crystal  space group  case  method  remark  N↑ − N↓ summed over all Cu atoms [electrons]  N↑ − N↓ summed over all Hf atoms [electrons]  N↑ − N↓ summed over all O atoms [electrons]  N↑ − N↓ summed over all Si atoms [electrons]
α-quartz SiO2  P3_221  interstitial copper next to a hafnium-on-silicon substitution (Cu_i–Hf_Si), charge state 0, total spin 1/2, approximate point group C1  HSE06  this charge is never the stable one  0.44  0.19  0.35  0.01